Within r2SCAN+D4, YAlI₂Br₄ in P-1 is found to have a density ρ of 3.77 g/cm3 and an energy above the convex hull of competing phases of 25 meV/atom.

Within r2SCAN, a neutral copper-site vacancy (V_Cu) in Sc₄Cu₃Ag in Im-3m (copper-rich environment) is found to have a formation energy E_f of 1.29 eV.

Within rev-vdW-DF2, LuTe₂ in P-3m1 is found to have a density ρ of 7.39 g/cm3, an energy above the convex hull of competing phases of 162 meV/atom and a D(EF) of 0.76 per eV per atom.

the (100) Ru₃Rh surface in P2₁/m was studied in r2SCAN, where its surface energy equals 3.02 J/m2.

Within r2SCAN+U+rVV10, RbFe(CO₃)(SeO₃) in R3 is found to have an energy gain of the FM state over the most stable alternative spin configuration of -22 meV per magnetic atom.

Ca₃(PO₄)₂ in P-1 was studied in r2SCAN, where its formation energy per atom equals -3.12 eV per atom. Experimentally, Ca3(PO4)2 (phase not stated) has a formation enthalpy of -4125 kJ/mol, or -3.289 eV/atom (298 K).

Within r2SCAN, Pa2ZrN3 in Immm is found to have a shear modulus of elasticity of 101 GPa and an E of 258 GPa.

YRh₃ in R-3m was studied in r2SCAN, where its average volume per atom equals 17.1 Å³/atom.

the (10-11) Cu₃Zn₂Al₃ surface in R-3m was studied in r2SCAN, where its electron work function equals 4.52 eV.

Ag8Mn7HfF48 in P-1 was studied in r2SCAN+U, where its density ρ equals 4.67 g/cm3 and its energy above the convex hull of competing phases equals 15 meV/atom.

Interstitial H in RbCuPdSe5 in P21/m was studied in r2SCAN, against HSE06's band edges, where its defect donor level below the conduction band edge equals 0.66 eV, its ionization energy of the deepest defect level, measured from the nearer band edge equals 0.66 eV and its acceptor level above the VBM equals 1.11 eV.

Within r2SCAN, LiV₃O₄ in Cmmm is found to have a formation energy per atom of -2.42 eV per atom.

Within r2SCAN, TaSiS in P4/nmm is found to have a shear modulus of elasticity of 39 GPa and an E of 96 GPa.

Within HSE06, Zr₃TiO₈ in I-42m is found to have a calculated Eg^dir of 5.20 eV.

the (10-2) Ti₆Ru₆OsAl surface in C2/m was studied in r2SCAN, where its electron work function equals 4.58 eV.

Within r2SCAN+rVV10, Al₂Te₂Se in Imm2 is found to have a density ρ of 4.32 g/cm3, an energy above the convex hull of competing phases of 23 meV/atom and a cohesive energy of 3.70 eV per atom.